First-principles data

When Au on C's site in 3C-SiC in F-43m (charge +3, no free-carrier scattering, 1e20 defects/cm³) is calculated with HSE06 (partly with r²SCAN force constants) + T-matrix and Boltzmann transport (remark: the same calculation in r2SCAN missed its lab check on dopants that give free carriers; from a small supercell, whose images affect the defect strongly), the κ_lat at 300 K with the defects modeled as pure mass disorder is 167 W/m·K.

When F on O's site in alpha-Al2O3 in R-3c (charge -1, F relaxed off the site, like an interstitial beside a vacancy, no free-carrier scattering, 1e20 defects/cm³) is calculated with PBEsol (partly with r²SCAN force constants) + T-matrix and Boltzmann transport (remark: the same calculation in r2SCAN missed its lab check on dopants that give free carriers; the defect's scattering is probably a little low), the lattice thermal conductivity perpendicular to the c axis at 300 K is 24.3 W/m·K and the lattice contribution to the thermal conductivity in the c direction at 300 K is 24.6 W/m·K.

We ran PBEsol (partly with r²SCAN force constants) + T-matrix and Boltzmann transport on the point defect Be(Zn) in rhombohedral GaInZnO4 in R3m (ordered model, neutral, 1e20 defects/cm³) (remark: the same calculation in r2SCAN missed its lab check; the real, disordered material conducts heat much less well) and found that its lattice thermal conductivity perpendicular to the c axis at 300 K is 22.8 W/m·K and its lattice contribution to the thermal conductivity in the c direction at 300 K is 17.5 W/m·K.

We ran HSE06 (partly with r²SCAN force constants) + T-matrix and Boltzmann transport on Ca on Ga's site in β-Ga2O3 in C2/m (octahedral Ga site, charge -1, no free-carrier scattering, 1e20 defects/cm³, averaged over directions) (remark: the same calculation in r2SCAN missed its lab check on dopants that give free carriers) and found that its κ_lat at 300 K with the defects modeled as pure mass disorder is 16.0 W/m·K.

When the point defect Li(i) in zincblende BAs (charge +1, no free-carrier scattering, 1e20 defects/cm³) is calculated with r²SCAN + T-matrix and Boltzmann transport (remark: this method missed its lab check on dopants that give free carriers), the κ_lat at 300 K with defect-induced IFC changes alone (defect mass set to zero) is 333 W/m·K.

We ran HSE06 (partly with r²SCAN force constants) + T-matrix and Boltzmann transport on the point defect Pt(Al) in w-AlN (charge -3, Pt relaxed off the site, no free-carrier scattering, 1e20 defects/cm³) (remark: the same calculation in r2SCAN missed its lab check on dopants that give free carriers; the defect's scattering is probably a little low) and found that its lattice thermal conductivity perpendicular to the c axis at 300 K is 74.8 W/m·K and its lattice contribution to the thermal conductivity in the c direction at 300 K is 84.5 W/m·K.

When the point defect Cu(Al) in zincblende AlAs in F-43m (charge -2, no free-carrier scattering, 1e20 defects/cm³) is calculated with HSE06 (partly with r²SCAN force constants) + T-matrix and Boltzmann transport (remark: the same calculation in r2SCAN missed its lab check on dopants that give free carriers; the defect's scattering is probably a little low), the phonon thermal conductivity kph at 300 K for a Casimir length of 20 nm is 6.80 W/m·K, the phonon thermal conductivity kph at 300 K for a Casimir length of 100 nm is 14.3 W/m·K and the phonon thermal conductivity kph at 300 K for a Casimir length of 1000 nm is 26.7 W/m·K.

When the C vacancy in cubic C in Fd-3m (charge +2, no free-carrier scattering) is calculated with PBEsol (partly with r²SCAN force constants) + T-matrix and Boltzmann transport (remark: the same calculation in r2SCAN missed its lab check on dopants that give free carriers; from a small supercell, whose images affect the defect strongly; a lower structure may have been missed; this charge state may not be the stable one), the lattice contribution to the thermal conductivity at 300 K with 1 × 10¹⁷ defects per cm³ is 2300 W/m·K, the phononic thermal conductivity at 300 K with 1 × 10¹⁸ defects per cubic centimeter is 2180 W/m·K, the phonon thermal conductivity at 300 K and a defect density of 1 × 10¹⁹ cm⁻³ is 1540 W/m·K, the kph (300 K, defect conc. 1e20 cm⁻³) is 642 W/m·K and the lattice thermal conductivity at 300 K for a defect concentration of 1 × 10²¹ cm⁻³ is 222 W/m·K.

When the point defect Se(O) in rocksalt MgO (neutral, 1e20 defects/cm³) is calculated with HSE06 (partly with r²SCAN force constants) + T-matrix and Boltzmann transport (remark: the same calculation in r2SCAN missed its lab check), the κ_lat at 300 K with the defects modeled as pure mass disorder is 45.6 W/m·K and the lattice thermal conductivity at 300 K with defect scattering from force-constant changes only is 39.5 W/m·K.

We ran PBEsol (partly with r²SCAN force constants) + T-matrix and Boltzmann transport on the point defect Zn(i) in c-Si (neutral) (remark: the same calculation in r2SCAN missed its lab check; from a small supercell, whose images affect the defect strongly) and found that its lattice contribution to the thermal conductivity at 300 K with 1 × 10¹⁷ defects per cm³ is 131 W/m·K, its phononic thermal conductivity at 300 K with 1 × 10¹⁸ defects per cubic centimeter is 127 W/m·K, its phonon thermal conductivity at 300 K and a defect density of 1 × 10¹⁹ cm⁻³ is 108 W/m·K, its kph (300 K, defect conc. 1e20 cm⁻³) is 64.0 W/m·K and its lattice thermal conductivity at 300 K for a defect concentration of 1 × 10²¹ cm⁻³ is 25.6 W/m·K.

We ran PBEsol (partly with r²SCAN force constants) + T-matrix and Boltzmann transport on the point defect H(N) in wurtzite GaN (neutral, H relaxed off the site, like an interstitial beside a vacancy, 1e20 defects/cm³, averaged over directions) (remark: the same calculation in r2SCAN missed its lab check; from a small supercell, whose images affect the defect strongly) and found that its κ_lat at 300 K with the defects modeled as pure mass disorder is 220 W/m·K and its lattice thermal conductivity at 300 K with defect scattering from force-constant changes only is 73.8 W/m·K.

We ran r²SCAN + T-matrix and Boltzmann transport on the point defect C(N) in β-Si3N4 (2c (on the threefold axis) N site, charge -1, no free-carrier scattering, 1e20 defects/cm³, averaged over directions) (remark: this method missed its lab check on dopants that give free carriers; the defect's scattering is probably a little low; the change in the bonds probably reaches beyond the atoms calculated; this method makes the pure crystal's conductivity far too high) and found that its lattice thermal conductivity at 300 K with defect scattering from force-constant changes only is 176 W/m·K.

When interstitial B in zinc-blende GaAs in F-43m (charge +1, no free-carrier scattering, 1e20 defects/cm³) is calculated with HSE06 (partly with r²SCAN force constants) + T-matrix and Boltzmann transport (remark: the same calculation in r2SCAN missed its lab check on dopants that give free carriers; the defect's scattering is probably a little low; from a small supercell, whose images affect the defect strongly), the phonon thermal conductivity kph at 300 K for a Casimir length of 20 nm is 5.28 W/m·K, the phonon thermal conductivity kph at 300 K for a Casimir length of 100 nm is 9.56 W/m·K and the phonon thermal conductivity kph at 300 K for a Casimir length of 1000 nm is 15.8 W/m·K.

When the point defect H(P) in cubic GaP (charge +2, H relaxed off the site, no free-carrier scattering, 1e20 defects/cm³) is calculated with HSE06 (partly with r²SCAN force constants) + T-matrix and Boltzmann transport (remark: the same calculation in r2SCAN missed its lab check on dopants that give free carriers; the defect's scattering is probably a little low; rough, as an atom is too loosely held to be harmonic), the phonon thermal conductivity kph at 300 K for a Casimir length of 20 nm is 5.52 W/m·K, the phonon thermal conductivity kph at 300 K for a Casimir length of 100 nm is 9.55 W/m·K and the phonon thermal conductivity kph at 300 K for a Casimir length of 1000 nm is 14.1 W/m·K.

We ran r²SCAN + T-matrix and Boltzmann transport on the point defect C(Zr) in monoclinic ZrO2 in P21/c (neutral, C relaxed off the site, like an interstitial beside a vacancy, 1e20 defects/cm³, averaged over directions) (remark: this method missed its lab check; the host's anharmonic force constants fit less well than usual) and found that its κ_lat at 300 K with the defects modeled as pure mass disorder is 10.4 W/m·K and its lattice thermal conductivity at 300 K with defect scattering from force-constant changes only is 7.79 W/m·K.

We ran r²SCAN + T-matrix and Boltzmann transport on the point defect Bi(Ge) in zincblende GeSi in F-43m (ordered model, charge +1, no free-carrier scattering, 1e20 defects/cm³) (remark: this method missed its lab check on dopants that give free carriers; the real, disordered material conducts heat much less well) and found that its phonon thermal conductivity kph at 300 K for a Casimir length of 20 nm is 8.02 W/m·K, its phonon thermal conductivity kph at 300 K for a Casimir length of 100 nm is 16.2 W/m·K and its phonon thermal conductivity kph at 300 K for a Casimir length of 1000 nm is 26.1 W/m·K.